Simulation summary

Crystal; Symmetry; Case; Method; Remark; Result
AlH2(N(CH3)2) on RuAl(110), mixed Al/Ru termination; -; -; detailed balance with unit sticking on optB88-vdW//rev-vdW-DF2; the same calculation in rev-vdW-DF2 missed its lab check on binding energies; "log10 of the desorption rate constant in s⁻¹ (200 °C) -22.0; log10 of the desorption rate constant in s⁻¹ (300 °C) -15.3; log10 of the desorption rate constant in s⁻¹ (400 °C) -10.7"
amorphous In-Ga-Zn-O (In:Ga:Zn = 1:3:6); -; "O atom (of a hydroxyl; neighbours Ga at 1.93 Å (which has 4 O), Ga at 1.98 Å (4 O); H at 0.975 Å; 0.98 Å from the defect) at interstitial H (charge +1; as a hydroxyl; nearest metals Ga at 2.4 Å, Ga at 2.5 Å, Zn at 2.8 Å, In at 3.4 Å and Zn at 3.5 Å)"; r2SCAN ΔSCF; "a learned potential made the glass; without the cell's charged background, about 0.2 eV higher per unit of positive charge"; core-level O 1s binding-energy shift (relative to its element's mean in the defect-free film) 2.57 eV
amorphous In-Ga-Zn-O (In:Ga:Zn = 2:1:2); -; "Zn atom (neighbours O at 1.95, 1.97, 2.03 and 2.07 Å; nearest metal Zn at 2.88 Å; 2.66 Å from the defect) at interstitial H (charge +1; as a hydroxyl; nearest metals In at 2.6 Å, Zn at 2.7 Å, In at 2.7 Å, Ga at 2.7 Å and In at 3.0 Å)"; HSE06 on r2SCAN geometries; "such values missed their lab check; a learned potential made the glass"; "quadrupole coupling C_Q of ⁶⁷Zn 31.0 MHz; field-gradient asymmetry η 0.69"
clean Al(111) surface; -; "Si atom (in Cl5Si2; bonded to 3 Cl and Si) of reacted Si2Cl6 (split into Cl5Si2 (on Al) and Cl (on Al)), adsorption density 0.91 nm⁻²"; r2SCAN+rVV10; other products may be lower; "shortest bond length Si-Cl 2.03 Å; longest bond length Si-Cl 2.06 Å; bond length Si-Si 2.38 Å; height above the adsorbate-free surface's top heavy atom 4.3 Å"
Si0.5Ge0.5 grown pseudomorphically on Si(001); -; "Si atom (bonded to 1 H at 1.64 Å, 3 Si at 2.33 to 2.34 Å and 1 Ge at 2.56 Å; bonded to the added H; 0.4 Å into the Si0.5Ge0.5 from the interface) at interstitial H (charge -1; 0.5 Å into the Si from the interface) in a stack"; HSE06; one small model of the interface; intrinsic-atomic-orbital (IAO) charge of Si (ground state) 0.09 e
a single Pd adatom on bare TiN(111), ending in Ti; -; -; transition-state theory on r2SCAN+rVV10 with rev-vdW-DF2's prefactor; "this method missed its lab check on barriers; the program warned about an electronic state; the slab's magnetism may be an artefact"; "rate per path of hopping in the easiest direction (25 °C) 7.7e+09 s⁻¹; rate per path of hopping in the easiest direction (100 °C) 2.2e+10 s⁻¹"
MgZnSe2; P-4m2; interstitial Ti, an ordered alloy; DD-RSH-CAM; "a lower state may be missing; this method missed its lab check on levels"; emission width at 300 K (hole capture at charge +1) 0.32 eV
NbB2; P6/mmm; interstitial F, most stable site, F next to 1 B, F taken from HF with release of H2; r2SCAN+rVV10 on rescaled r2SCAN geometries; "not checked against measurements; the real crystal is probably full of vacancies, unlike this ideal one"; "solution energy (without zero-point energy) 6.04 eV; solution energy (with zero-point energy from r2SCAN) 6.01 eV"
monolayer WSe2; -; etch step Cl2(g) → Cl (held as an anion, near the surface but with no covalent bond to it) + Cl (on 1 Se) (Cl2 breaking its Cl-Cl bond), periodic slab with a lateral area of 1.51 nm²; r2SCAN+rVV10; charges from the smooth valence density; Bader charge of the reacting Se atom at the transition state -0.42 e
tetragonal (P42/nmc) ZrO2 with uncompensated O vacancies on 3.12% of the O sites; -; constrained to polar-phase (001) (ε_biaxial = -2%), own most stable orientation, Zr32O62 per cell; PBEsol; the same calculation in r2SCAN+rVV10 missed its lab check; energy relative to the polar Pca21 film 6.0 meV per formula unit
amorphous In-Ga-Zn-O (In:Ga:Zn = 10:1:1); -; "O atom (bonded to 3 In and 1 Zn; 2.66 Å from the defect) at interstitial H (charge -1; as a hydroxyl; nearest metals In at 2.4 Å, In at 2.7 Å, In at 2.8 Å, Ga at 2.9 Å and In at 3.4 Å)"; r2SCAN; "such values missed their lab check; a learned potential made the glass; the structure isn't a minimum in HSE06; it may ionize in a larger cell; metals trap two of the electrons, and in HSE06 such forms are almost never as stable as charge +1; includes a lasting rearrangement of the glass"; "quadrupole coupling C_Q of ¹⁷O -2.25 MHz; field-gradient asymmetry η 0.42"
reaction Ru(hfac)2(CO)2* → Ru(CF3C(O)CC(CF3)O)(hfac)(CO)2* + H* on Ru(0001) precovered with 5.0 H per nm²; -; 1.59 nm² cell, hfac: hexafluoroacetylacetonate; RPBE//rev-vdW-DF2; the search may have missed a lower arrangement of the layer; energy of the transition state less that on the clean surface, both relative to the gas 0.20 eV
HfO2(-111) (monoclinic, hydroxylated, terminal OH 2.3/nm², bridging OH 2.3/nm²); -; band of the bend of OH bonded to Hf (one mode per cell) at the reacting site before the step O-H* + TaCl5 → O-TaCl4* + HCl, lateral cell size 1.3 nm²; r2SCAN+rVV10; -; share of the named motion in the band 79 %
bare Ir(111); -; "band of the C-C stretch of CH bonded to two C and Ir (mixed with the bend of CH bonded to two C and Ir; the higher in wavenumber of 2 such; one mode per cell) at the reacting site before the step C5H5* + H* → CpH (earlier: CpH dissociates at a bond to H), 1.0 nm² cell"; PBEsol; -; mean length of the stretching bonds 1.460 Å
the reaction W(C6H6)2(g) + 12 N2O(g) → W(s) + C6H6(g) + 6 CO2(g) + 3 H2(g) + 12 N2(g); -; -; ωB97M(2) with measured sublimation enthalpies; the same calculation in ωB97M-V missed its lab check; reaction enthalpy at 298 K -37.22 eV
protolytic elimination of HI from Ta(OH)3I2 + H2O to form Ta(OH)4I in the gas phase; -; -; ωB97M-V//ωB97X-D3(BJ); this method missed its lab check on activation energies; transition-state enthalpy at 298 K (relative to the separated reactants, singlet path, step 1 of 2) -25.1 kJ/mol
hydroxylated (111) surface of bixbyite-type In2O3 with a bridging OH coverage of 3.4 nm⁻²; -; "surface In atom (bonded to 5 O; 1.5 Å below the adsorbate-free surface's top heavy atom) beside the adsorbed product of the step O-Sn(NMe2)3* + H2O → O-Sn(NMe2)2(OH)* + HNMe2 (earlier: Sn(NMe2)4 binds at O-H and loses NMe2 as HNMe2), adsorption density 0.56 nm⁻²"; r2SCAN ΔSCF on r2SCAN+rVV10 geometries; "its lab check passed, but had no case like this; the product may have lower forms"; "core-level In 3d5/2 binding-energy shift (relative to the substrate's own line) 0.43 eV; initial-state part of the In 3d5/2 shift (relative to the substrate's own line) 0.41 eV; final-state (screening) part of the In 3d5/2 shift (relative to the substrate's own line) 0.02 eV"
rutile SnO2; -; complex formed by a Ga-on-Sn substitution and a Ta-on-Sn substitution, charge +1, spin 1/2, about Cs symmetry, nucleus: O with 1 Ga at 2.16 Å and 2 Sn at 2.19 to 2.21 Å, with the most spin; HSE06; -; net p spin on the atom (in its PAW sphere) 0.717 electrons
Al1 N1; -; complex formed by an O-on-N substitution and an O-on-N substitution, charge -1, spin 1/2, about C1 symmetry, nucleus: Al with 1 O at 1.91 Å and 3 N at 1.93 to 1.98 Å, with the most spin; PBEsol on HSE06 geometries; this charge is never the stable one; "quadrupole coupling eQVzz/h of ²⁷Al -2.57 MHz; net spin on the atom (in its Voronoi cell) 0.153 electrons"
bare anatase TiO2(101); -; -; r2SCAN+rVV10; a thin slab's edges, which may be those of its other face; conduction band minimum relative to the vacuum level -4.99 eV
amorphous In-Ga-Zn-O (In:Ga:Zn = 1:1:2); -; "O atom (bonded to 2 Ga and 1 Zn; 3.39 Å from the defect) at an O vacancy holding two H (charge +2; as one H on metal and a hydroxyl; the missing O was bonded to 1 Ga and 2 Zn; nearest metals Ga at 1.9 Å, Zn at 2.0 Å, Zn at 2.5 Å, Ga at 3.3 Å and Zn at 3.4 Å)"; r2SCAN; "such values missed their lab check; a learned potential made the glass"; "quadrupole coupling C_Q of ¹⁷O 4.76 MHz; field-gradient asymmetry η 0.12"
O diffusion along the Σ9 (221)[1-10] symmetric tilt grain boundary in fcc Ag; -; -; PBEsol; the same calculation in r2SCAN missed its lab check; "migration barrier of the interstitial O (along [1-10]) 0.18 eV; migration barrier of the interstitial O (along [11-4]) 1.13 eV"
amorphous oxide of Ga and Zn in the atomic ratio 5:1; -; "Ga atom (bonded to 4 O; 3.96 Å from the defect) at interstitial H (charge -1; as a hydroxyl; nearest metals Ga at 2.4 Å, Ga at 2.6 Å, Zn at 2.6 Å, Ga at 2.7 Å and Zn at 2.9 Å)"; LAK on r2SCAN geometries; "such values missed their lab check; a learned potential made the glass; metals trap two of the electrons; includes a lasting rearrangement of the glass"; quadrupole coupling C_Q of ⁷¹Ga 10.6 MHz
the gas-phase oxidative addition Co(CO)2(NO) + HBr → CoHBr(CO)2(NO); -; -; ωB97X-D3(BJ); -; "Br-H distance (reacting bond in the second reactant) 1.42 Å; Br-H Mayer bond order (reacting bond in the second reactant) 0.99; Hirshfeld charge on the Br in the second reactant -0.10 e"